Computed values

Ni14IrGe (space group Amm2, orthorhombic)
functional: r2SCAN meta-GGA
field gradient Vzz (Ir): -7.72 ×10²¹ V/m²
field gradient's asymmetry (Ir): 0.03
quadrupole coupling size (Ir): 152 MHz
highest NQR line (Ir): 76.1 MHz

Sc3PdPt2 (space group P-3m1, trigonal)
functional: r2SCAN meta-GGA
field gradient Vzz (Pt): 0.20 ×10²¹ V/m²
field gradient's asymmetry (Pt): 0.00